| Formula | Functional | Remark | Thermochemical threshold energy at 0 K [eV] |
|---|---|---|---|
| the gas-phase dissociative ionization e⁻ + W(C6H6)(CO)3 → W(CO)3⁺ + C6H6 + 2 e⁻ | PBE0-D3(BJ)//ωB97X-D3(BJ) | not checked against measurements | 11.41 |
| gas-phase dissociative ionization e⁻ + SiH2(OtBu) → SiH2 + OtBu⁺ (rearranged) + 2 e⁻ | PBE0-D3(BJ)//ωB97X-D3(BJ) | not checked against measurements | 9.71 |